Within r2SCAN+rVV10, (C6H10N2)Cl2 in P-1 is found to have an energy separation ΔE to the next valence band of 0.31 eV.

Within DFT (r2SCAN), Na3PuTi2S6 in C2/m is found to have a magnetic moment of 0.6 μ_B/atom.

C13H16N2S in P-1 was studied in r2SCAN+rVV10, where its incompressibility equals 11 GPa.

Within DFT (r2SCAN), PuFeAl in C2/m is found to have a ΔHf of -0.2 eV atom⁻¹.

CsHgPO4 in Pnma was studied in DFT (r2SCAN), where its Vzz at the Cs nucleus equals 2.54 ×10²¹ V/m², its asymmetry parameter of the electric field gradient at Cs equals 0.02, its absolute value of the nuclear quadrupole coupling constant of cesium equals 0.211 MHz, its highest Cs NQR frequency equals 0.045 MHz, its Vzz at the P nucleus equals -3.06 ×10²¹ V/m² and its asymmetry parameter of the electric field gradient at P equals 0.82.

Within r2SCAN+U, Co2B2O5 in P-1 is found to have an elastic tensor component C44 of 63.4 GPa, an elastic tensor component C55 of 47.2 GPa, an elastic tensor component C66 of 44.3 GPa, an elastic tensor component C14 of -1.6 GPa, an elastic tensor component C15 of 13.7 GPa and an elastic tensor component C16 of -8.3 GPa.

ErAl3 in R-3m was studied in DFT (r2SCAN), where its N(EF) equals 0.28 per eV per atom.

SrCaGe2O6 in C2/c was studied in DFT (r2SCAN), where its energy above hull (E_hull) equals 63 meV per atom, its cohesive energy (E_coh) equals 5.33 eV atom⁻¹ and its density equals 4.27 g/cc.

The 119Sn Mössbauer spectrum of Ni2SnAs in Pmmn was studied in DFT (r2SCAN), where its δ(Sn) relative to CaSnO3 or SnO2 equals 1.87 mm/s, its tin quadrupole splitting Δ equals -0.68 mm/s, its Vzz at the Sn nucleus equals 8.04 ×10²¹ V/m² and its asymmetry parameter of the electric field gradient at Sn equals 0.32.

Ca2CrZrO6 in P2_1/c was studied in r2SCAN+U, where its bulk/shear modulus ratio equals 1.81, its speed of longitudinal sound waves equals 8.28 km/s, its transverse speed of sound equals 4.67 km/s, its average speed of sound equals 5.20 km/s, its θ_Debye equals 682 K and its glass limit of κ_lat equals 1.9 W/(m·K).

Within hybrid DFT (HSE06), Ni7(PO4)6 in C2/m is found to have a calculated band gap of 0.9 eV.

Within DFT (r2SCAN), CsKNi(CN)4 in C2/c is found to have a bulk/shear modulus ratio of 2.60, a speed of longitudinal sound waves of 3.00 km/s, a transverse speed of sound of 1.51 km/s, an average speed of sound of 1.70 km/s, a θ_Debye of 188 K and a glass limit of κ_lat of 0.46 W/(m·K).